Calculated properties

Ag (space group Fm-3m), neutral Ag interstitial, 27-atom cell / DFT (PBEsol) / largest shift of a host atom 0.395 Å
zincblende CuCl (space group F-43m), (110) face, d_slab = 7.5 Å / DFT-LDA (remark: doubtful: it includes the strain energy of another functional's geometry) / surface energy 0.19 J/m2
orthorhombic MoWSe4 (space group Pmma), sheet, 2-layer / optB88-vdW / ionization potential 5.24 eV
trigonal WSiC2 (space group P3m1), (11-20) face, d_slab = 6.2 Å / DFT (PBEsol) / ionization potential 4.64 eV
rhombohedral MgSrSe2 (space group R-3m), neutral Mg self-interstitial, -1.5% biaxial strain in the (0001) plane (cubic {111}), 28-atom supercell / DFT (PBEsol) / largest shift of a host atom 1.273 Å
rhombohedral GeSb2S2Te2 (space group R3m) / hybrid DFT (HSE06) / calculated band gap 0.70 eV
rhombohedral BiSbTe3 (space group R3m), sheet, 3-layer / DFT-LDA / electron effective mass 0.08 m_e
cubic AlFe3H (space group Pm-3m), Cd dopant on an Al site, doped with 25% cadmium / DFT (PBEsol) / lattice constant a 3.682 Å / mean distance from the doped site to its 12 nearest neighbours 2.644 Å / change in volume per atom 2.719 %
CdZn2S3 (space group R3), P substituting for S (site 4 of 4), 1 in 12 / DFT-LDA (remark: doubtful: it includes the strain energy of another functional's geometry) / substitution energy 2.55 eV
trigonal MnSiSb2 (space group P3m1), (11-20) face, d_slab = 6.0 Å / DFT (PBEsol) / work function 4.79 eV
Fe, (111) film, ~7 Å thick, outermost Fe replaced by Ru / LDA (VWN) / magnetic moment 1.76 μB/atom
Cr2VSeSTe4, neutral antisite vanadium on the Cr sublattice (6-fold site) in a sheet, 27-site supercell / DFT (PBEsol) (remark: not the ground state; doubtful) / density of states within about 0.4 eV of the Fermi level 0.655 states/eV per atom / spin polarisation near the Fermi level 0.97 % / net spin moment of the cell 4.498 μB / largest spin moment on one atom 1.581 μB
Nb2CN (space group R-3m) / DFT (r2SCAN) / density of states within about 0.2 eV of the Fermi level 0.284 states/eV per atom / mean Fermi velocity 7.698 10⁵ m/s
rhombohedral PbSnSTe (space group R3m), (11-20) face, d_slab = 6.6 Å / DFT (PBE) / mean distance to the nearest neighbour 2.742 Å / distance between the film's outermost nuclei 4.609 Å / shortest distance between two atoms 2.553 Å
rhombohedral Al2Li3 (space group R-3m), Fe dopant on an Al site, +1% (0001) biaxial strain ({111} of the parent cubic lattice), 1 out of 14 replaced / DFT (PBE) / density of states within about 0.4 eV of the Fermi level 0.305 states/eV per atom / spin polarisation near the Fermi level -20.02 % / net spin moment of the cell 2.482 μB / largest spin moment on one atom 2.345 μB
monoclinic TiZrTe4 (space group P2/m) / PBE+D3(BJ) / formation energy -0.79 eV/atom
NaLiNb2O6 (space group R3), neutral Na-on-Li antisite, 40-atom cell / DFT-LDA / mean outward shift of the defect site's first shell of neighbours 0.079 Å / largest shift of a host atom 0.103 Å
CdCl2-type NiCl2 (space group R-3m), under -2% of biaxial strain in the (0001) plane / r2SCAN+rVV10 / largest spin moment on one atom 1.552 μB [expt.: unstrained NiCl2 (CdCl2 type, R-3m): ordered moment = 2.11 μB (for Ni)]
orthorhombic In (space group Cmce) / DFT (PBEsol) / lattice constant a 5.144 Å / lattice constant b 8.616 Å / lattice constant c 5.024 Å / density 6.849 g/cm³ / mean distance to the nearest neighbour 2.823 Å / shortest distance between two atoms 2.823 Å [expt.: In (face-centred tetragonal, I4/mmm): density = 7.3 g/cm³ (293 K)]
tetragonal GaIn3Te4 (space group I-42m), (100) face, d_slab = 12.4 Å / DFT (PBEsol) / mean distance to the nearest neighbour 2.858 Å / distance between the film's outermost nuclei 11.23 Å / shortest distance between two atoms 2.627 Å
trigonal GaScN2 (space group P3m1), (11-20) face, d_slab = 6.7 Å / hybrid DFT (HSE06) / ionization potential 5.11 eV
Li3InGa (space group R3m) / DFT (PBE) / volume 17.3 Å³/atom
trigonal Ga3PAsSb (space group P3m1), (11-20) face, d_slab = 6.1 Å / DFT (PBEsol) / mean distance to the nearest neighbour 2.431 Å / distance between the film's outermost nuclei 4.947 Å / shortest distance between two atoms 2.324 Å
monoclinic Cu2Co (space group C2/m) / DFT (PBEsol) / formation energy 0.12 eV/atom